DFT (r2SCAN) run on melilite-type Ca2ZnSi2O7, Bi-for-Zn substitution, 1 in every 4 substituted (remark: doubtful: two programs disagree under PBEsol) finished: substitution energy = 4.29 eV
r2SCAN+rVV10 run on B2 rhodium aluminide [Pm-3m, No. 221], Li-for-Al substitution, 1 in every 16 substituted finished: substitution energy = 0.64 eV
r2SCAN+D3(BJ)-ATM run on h-barium metatitanate, P-for-O substitution (site 1 of 2), 1 in every 18 substituted finished: substitution energy = 7.19 eV
hybrid DFT (HSE06) run on Cr3Si-type trimolybdenum silicide, Re-for-Si substitution, 1 in every 8 substituted (remark: doubtful: it includes the strain energy of another functional's geometry) finished: substitution energy = 2.45 eV
DFT (PBEsol) run on calcium titanate-type magnesium aluminium oxide, Cd-for-Mg substitution, 1 in every 6 substituted finished: substitution energy = 4.07 eV
PET-OMat-S (machine-learned potential) run on Pd4NiCu3 [P4/mmm, No. 123], Li-for-Cu substitution (site 2 of 3), 1 in every 12 substituted finished: substitution energy = -0.79 eV
DFT (PBEsol) run on Y2Au3Al4Sn [C222, No. 21], Zn-for-Al substitution (site 1 of 3), 1 in every 12 substituted (remark: doubtful: it relaxed to a cell whose proportions differ from the given one's by over 8%) finished: substitution energy = 0.67 eV
hybrid DFT (HSE06) run on SnSi5C6 [C222, No. 21], P-for-C substitution (next to 4 Si), 1 in every 12 substituted (remark: doubtful: it includes the strain energy of another functional's geometry) finished: substitution energy = 2.07 eV
DFT-LDA run on CdHgTe2 [Pm], In substituting for Hg (site 1 of 3), 1 in 6 (remark: doubtful: it includes the strain energy of another functional's geometry) finished: substitution energy = 0.28 eV
DFT-LDA run on CrSeI [P21/m, No. 11], S-for-Se substitution, 1 in every 8 substituted finished: substitution energy = -0.50 eV
DFT (PBEsol) run on Ti2ZnN [P63/mmc, No. 194], Cr-for-Zn substitution, 1 in every 8 substituted finished: substitution energy = 1.52 eV
r2SCAN+rVV10 run on rock-salt PbSe [Fm-3m], Hf substituting for Pb, 1 in 16 (remark: doubtful) finished: substitution energy = -0.26 eV